Computed values

DFT (r2SCAN) gives ScBe$_{5}$ (No. 191) (remark: metallic, and in good metals electrons carry most of the heat) an electronic thermal conductivity by Wiedemann Franz at 300 K of 76 W/(m K), a bulk over shear modulus of 1.00, a longitudinal sound speed of 10.4 km/s, a transverse sound speed of 6.82 km/s, a mean sound speed of 7.47 km/s, a Debye temperature of 1019 K and a minimum lattice thermal conductivity of 2.8 W/(m K).